Task: estimate the r²SCAN+U+rVV10 result for the (001) surface of In2Cr3F8 [P-1] (ending in In over F, from the bulk band edges).
Answer: electron affinity (EA) 2.9 eV